Calculated properties

Formula; Symmetry; Case; Theory; Remark; Result
monoclinic MoO₄Zn; P2/c; (001)-oriented surface, 9.7 Å thick film; DFT (r2SCAN); -; surface energy σ 0.83 J/m²
trigonal C₂S₂Ti₃Zr; P3m1; neutral C_S center (next to 6 Ti), pure-element reservoirs, 32-atom supercell; SCAN+rVV10; doubtful: it includes the strain energy of another functional's geometry; E_form 3.61 eV